LaSnF7 (P21/c, no. 14), 119Sn Mössbauer spectrum / r²SCAN / isomer shift against CaSnO3 or SnO2 (Sn) -0.36 mm/s / quadrupole splitting (Sn) 0.09 mm/s / field gradient Vzz (Sn) -1.01 ×10²¹ V/m² / field gradient's asymmetry (Sn) 0.35